Computed values

crystal  space group  case  functional  net spin moment of the cell [μB]  largest spin moment on one atom [μB]
GeSi$_{5}$N$_{8}$  I$\bar{4}$  neutral nitrogen monovacancy (next to 1 Ge and 2 Si), 28 atoms per supercell  LDA  0.997  0.155